DFT results

Within DFT-HSE06, a (001)-oriented surface of magnesium orthogermanate (Fddd, No. 70) (8.1 Å film) is found to have a calculated minimum direct band gap of 4.568 eV. In experiments on Mg2GeO4 (spinel, Fd-3m), the optical gap is 5.1 eV (film, spectroscopic ellipsometry). An As_Se center (site 2 of 3) in a sheet of Pt1 S1 Se1 (1 in 9) was studied in r²SCAN+D3(BJ) (remark: doubtful), where its workfunction equals 5.65 eV. Within optPBE-vdW, a (101)-oriented surface of As4 Ca1 Cu8 (I4/m, No. 87) (3.6 Å film) is found to have an average DOS within approximately ±0.2 eV of the Fermi level of 0.563 states/eV per atom. Within BEEF-vdW, the (010) surface of HfW2TiO8 (Imm2) (10.2 Å film) is found to have an average DOS within approximately ±0.2 eV of the Fermi level of 0.304 states/eV per atom.